Calculated properties

With LDA, we obtain for wurtzite BeO with Zn on 8.33% of the cation sites (stress-free, one quasi-random Be44Zn4O48 cell, uniform polarization reversal through the layered hexagonal structure) a half the switched polarization along c of 121.9 μC/cm2.